Computed values

AlGa$_2$ScIn$_2$N$_6$ (space group Cm) was studied in PBE, where its enthalpy of mixing ΔH$_{mix}$ from the Cm end members In$_2$Ga$_3$AlN$_6$ and In$_2$Sc$_3$AlN$_6$ equals 18.41 meV per atom.
Within PBE, AlGaSc$_2$In$_2$N$_6$ (space group Cm) is found to have an enthalpy of mixing ΔH$_{mix}$ from the Cm end members In$_2$Ga$_3$AlN$_6$ and In$_2$Sc$_3$AlN$_6$ of 8.621 meV per atom.